Computed values

elementary step MoF₅* + * → MoF₄* + F* on Mo(321) by harmonic transition-state theory on rev-vdW-DF2 (remark: this method missed its lab check on barriers; it probably has a faster way to split) → base-10 logarithm of the forward reaction rate constant in s⁻¹ at 200 °C 12.3, base-10 logarithm of the forward reaction rate constant in s⁻¹ at 300 °C 12.4, base-10 logarithm of the forward reaction rate constant in s⁻¹ at 400 °C 12.4, common logarithm of the rate constant of the back reaction in s⁻¹ per site, at 300 °C and unit coverages -0.6, log₁₀ of the surface reaction probability per collision from the gas phase at 300 °C 0.0
the reaction TaI* + H* → Ta* + HI* on Al-terminated Al3Ta(110) by harmonic transition-state theory on r2SCAN+rVV10//rev-vdW-DF2 (remark: the same calculation in rev-vdW-DF2 missed its lab check on barriers; a lower minimum lies just before the saddle) → common logarithm of the rate constant of the forward reaction in s⁻¹ per site, at 200 °C and unit coverages -10.5, common logarithm of the rate constant of the forward reaction in s⁻¹ per site, at 300 °C and unit coverages -6.2, common logarithm of the rate constant of the forward reaction in s⁻¹ per site, at 400 °C and unit coverages -3.2
the reaction SiF3I* → SiF2I* + F* on Si-terminated C54-TiSi2(111) by harmonic transition-state theory on r2SCAN+rVV10//rev-vdW-DF2 (remark: the same calculation in rev-vdW-DF2 missed its lab check on barriers; a lower path, on which other bonds change too, may exist; only an estimate, as no saddle converged) → base-10 logarithm of the forward reaction rate constant in s⁻¹ at 200 °C 3.0, base-10 logarithm of the forward reaction rate constant in s⁻¹ at 300 °C 4.6, base-10 logarithm of the forward reaction rate constant in s⁻¹ at 400 °C 5.7, common logarithm of the rate constant of the back reaction in s⁻¹ per site, at 300 °C and unit coverages 2.3, log₁₀ of the surface reaction probability per collision from the gas phase at 300 °C -9.0
elementary step CH₃C(CH)NC(CH₃)NC(CH₂)CH₂* + * → CH₃C(C)NC(CH₃)NC(CH₂)CH₂* + H* on Cu(111) by harmonic transition-state theory on rev-vdW-DF2 (remark: this method missed its lab check on barriers) → base-10 logarithm of the forward reaction rate constant in s⁻¹ at 200 °C -3.5, base-10 logarithm of the forward reaction rate constant in s⁻¹ at 300 °C -0.6, base-10 logarithm of the forward reaction rate constant in s⁻¹ at 400 °C 1.4, common logarithm of the rate constant of the back reaction in s⁻¹ per site, at 300 °C and unit coverages 7.2
H loss from cyclo[C(CH₃)CH₂CH₂CH₂CH]* to the surface, giving cyclo[C(CH₃)CH₂CH₂CHCH]* + H*, on Ru(0001) by harmonic transition-state theory on r2SCAN+rVV10//rev-vdW-DF2 (remark: the same calculation in rev-vdW-DF2 missed its lab check on barriers) → base-10 logarithm of the forward reaction rate constant in s⁻¹ at 200 °C 11.2, base-10 logarithm of the forward reaction rate constant in s⁻¹ at 300 °C 11.6, base-10 logarithm of the forward reaction rate constant in s⁻¹ at 400 °C 11.8, common logarithm of the rate constant of the back reaction in s⁻¹ per site, at 300 °C and unit coverages 6.5, log₁₀ of the surface reaction probability per collision from the gas phase at 300 °C 0.0
the reaction CH3NH2* → CH3NH* + H* on Ni/Si-terminated NiSi(111) by harmonic transition-state theory on optB88-vdW//rev-vdW-DF2 (remark: the same calculation in rev-vdW-DF2 missed its lab check on barriers) → base-10 logarithm of the forward reaction rate constant in s⁻¹ at 200 °C 6.6, base-10 logarithm of the forward reaction rate constant in s⁻¹ at 300 °C 7.7, base-10 logarithm of the forward reaction rate constant in s⁻¹ at 400 °C 8.5, common logarithm of the rate constant of the back reaction in s⁻¹ per site, at 300 °C and unit coverages 1.8, log₁₀ of the surface reaction probability per collision from the gas phase at 300 °C 0.0
elementary step MoO₂Cl₂* → MoO₂Cl* + Cl* on Si-terminated MoSi₂(112) (tetragonal phase) at an initial Cl* coverage of 4.8 nm⁻², slab cell with a surface area of 1.24 nm² by harmonic transition-state theory on r2SCAN+rVV10//rev-vdW-DF2 (remark: the same calculation in rev-vdW-DF2 missed its lab check on clean surfaces' barriers; the surface itself rearranges; the layer rearranges into a higher form than its reference, and a lower one may exist; may be too fast, as any rise to the separated fragments isn't counted) → base-10 logarithm of the forward reaction rate constant in s⁻¹ at 200 °C 12.7, base-10 logarithm of the forward reaction rate constant in s⁻¹ at 300 °C 12.7, base-10 logarithm of the forward reaction rate constant in s⁻¹ at 400 °C 12.7, log10 of the unblocked reaction probability per gas-surface encounter at 300 °C (no blocking by the layer) 0.0
reaction of adsorbed Ti(NH₃)Br to give adsorbed Ti(HBr)(NH₂) on a slab of TiN(100) terminated by N/Ti by harmonic transition-state theory on RPBE//rev-vdW-DF2 (remark: a lower path, on which other bonds change too, may exist) → base-10 logarithm of the forward reaction rate constant in s⁻¹ at 200 °C -11.3, base-10 logarithm of the forward reaction rate constant in s⁻¹ at 300 °C -7.1, base-10 logarithm of the forward reaction rate constant in s⁻¹ at 400 °C -4.1, common logarithm of the rate constant of the back reaction in s⁻¹ at 300 °C 4.9
*C₂H₅ → *CH₃CH + *H on RuAl(100) (Al-terminated) by harmonic transition-state theory on RPBE//rev-vdW-DF2 → base-10 logarithm of the forward reaction rate constant in s⁻¹ at 200 °C -6.9, base-10 logarithm of the forward reaction rate constant in s⁻¹ at 300 °C -3.4, base-10 logarithm of the forward reaction rate constant in s⁻¹ at 400 °C -1.0, common logarithm of the rate constant of the back reaction in s⁻¹ per site, at 300 °C and unit coverages 3.4
reaction Rh(C2H4)2(Cp)* + H* → Rh(C2H4)2* + CpH* on Rh(111) precovered with 5.1 H per nm², slab cell with a surface area of 1.57 nm² by harmonic transition-state theory on RPBE//rev-vdW-DF2 (remark: the barrier may be too low, as DFT didn't follow the whole path; DFT didn't follow the whole path; may be too fast, as any rise to the separated fragments isn't counted) → common logarithm of the rate constant of the forward reaction in s⁻¹ per site, at 200 °C and unit coverages 4.1, common logarithm of the rate constant of the forward reaction in s⁻¹ per site, at 300 °C and unit coverages 5.7, common logarithm of the rate constant of the forward reaction in s⁻¹ per site, at 400 °C and unit coverages 6.9
SiH₃N(CH₃)₂(ads) → N(CH₃)₂(ads) + SiH₃(ads) on NiSi₂(111) with Si termination by harmonic transition-state theory on optB88-vdW//rev-vdW-DF2 (remark: the same calculation in rev-vdW-DF2 missed its lab check on barriers; only an estimate, as no saddle converged) → base-10 logarithm of the forward reaction rate constant in s⁻¹ at 200 °C 8.7, base-10 logarithm of the forward reaction rate constant in s⁻¹ at 300 °C 9.4, base-10 logarithm of the forward reaction rate constant in s⁻¹ at 400 °C 9.8, common logarithm of the rate constant of the back reaction in s⁻¹ per site, at 300 °C and unit coverages 2.8, log₁₀ of the surface reaction probability per collision from the gas phase at 300 °C -1.0
the reaction [CH3][N]1[Si]2[N]([CH3])[C]12[CH3]* → cyclo[C(CH3)N(CH3)SiN(CH3)]* on Ir(111) by harmonic transition-state theory on RPBE//rev-vdW-DF2 (remark: an earlier saddle may be higher; further bonds break past the saddle) → base-10 logarithm of the forward reaction rate constant in s⁻¹ at 200 °C -12.0, base-10 logarithm of the forward reaction rate constant in s⁻¹ at 300 °C -8.4, base-10 logarithm of the forward reaction rate constant in s⁻¹ at 400 °C -5.8, common logarithm of the rate constant of the back reaction in s⁻¹ at 300 °C 7.9
*Hf(NH₃) → *Hf(NH₂) + *H on the Hf/N-terminated HfN(100) facet by harmonic transition-state theory on optB88-vdW//rev-vdW-DF2 (remark: the same calculation in rev-vdW-DF2 missed its lab check on barriers; the program warned about an electronic state; the barrier may be too low, as DFT didn't follow the whole path) → base-10 logarithm of the forward reaction rate constant in s⁻¹ at 200 °C 10.5, base-10 logarithm of the forward reaction rate constant in s⁻¹ at 300 °C 10.8, base-10 logarithm of the forward reaction rate constant in s⁻¹ at 400 °C 11.0, common logarithm of the rate constant of the back reaction in s⁻¹ per site, at 300 °C and unit coverages -2.9
the reaction Ni(CO)* → Ni* + CO* on Al/Ni-terminated NiAl(110) by harmonic transition-state theory on rev-vdW-DF2 (remark: this method missed its lab check on barriers) → base-10 logarithm of the forward reaction rate constant in s⁻¹ at 200 °C 5.1, base-10 logarithm of the forward reaction rate constant in s⁻¹ at 300 °C 6.3, base-10 logarithm of the forward reaction rate constant in s⁻¹ at 400 °C 7.2, common logarithm of the rate constant of the back reaction in s⁻¹ per site, at 300 °C and unit coverages 10.5
surface reaction Co(CO)₃(NO)(ads) + O(ads) → Co(CO)₂(NO)(ads) + CO₂(ads) on Co(0001) by harmonic transition-state theory on r2SCAN+rVV10//rev-vdW-DF2 (remark: the same calculation in rev-vdW-DF2 missed its lab check on barriers; a ligand is bound by another atom than usual; its magnetic state may differ from rev-vdW-DF2's; only an estimate, as no saddle converged) → common logarithm of the rate constant of the forward reaction in s⁻¹ per site, at 200 °C and unit coverages -2.3, common logarithm of the rate constant of the forward reaction in s⁻¹ per site, at 300 °C and unit coverages 0.6, common logarithm of the rate constant of the forward reaction in s⁻¹ per site, at 400 °C and unit coverages 2.6
chlorine transfer from adsorbed SiCl₂I to the Si-terminated HfSi(210) surface (b < c < a setting) to form adsorbed SiClI by harmonic transition-state theory on rev-vdW-DF2 (remark: this method missed its lab check on barriers) → base-10 logarithm of the forward reaction rate constant in s⁻¹ at 200 °C 11.7, base-10 logarithm of the forward reaction rate constant in s⁻¹ at 300 °C 11.9, base-10 logarithm of the forward reaction rate constant in s⁻¹ at 400 °C 12.0, common logarithm of the rate constant of the back reaction in s⁻¹ per site, at 300 °C and unit coverages 8.1